DFT results

We ran HSE06 ΔSCF on r2SCAN geometries on a Zn atom (with a share of the trapped electrons; neighbours O at 1.91 and 1.93 Å; nearest metal In at 2.62 Å; 4.95 Å from the defect) at interstitial H (charge -1; as a hydroxyl; nearest metals In at 2.6 Å, Zn at 2.6 Å, Ga at 2.7 Å, Ga at 2.8 Å and In at 3.0 Å) in a-InGaZnO<sub>4</sub> (remark: not checked against measurements; a learned potential made the glass; metals trap two of the electrons, and in HSE06 such forms are almost never as stable as charge +1; includes a lasting rearrangement of the glass; without the cell's charged background, about 0.2 eV higher per unit of positive charge) and found that its ΔE<sub>B</sub>(Zn 2p) with respect to the pristine-film Zn average is 0.26 eV.